Calculations on Mo in Im-3m (in uniaxial strain normal to (111), lateral lattice held) with DFT-r2SCAN (remark: past the first instability in r2SCAN) yield a length of the most stretched Mo–Mo bond at 33% tensile strain of 3.630 Å, a length of the most stretched Mo–Mo bond at 36% tensile strain of 3.712 Å, a length of the most stretched Mo–Mo bond at 39% tensile strain of 3.794 Å, a length of the most stretched Mo–Mo bond at 42% tensile strain of 3.875 Å, a length of the most stretched Mo–Mo bond at 45% tensile strain of 3.957 Å and a length of the most stretched Mo–Mo bond at 48% tensile strain of 4.039 Å.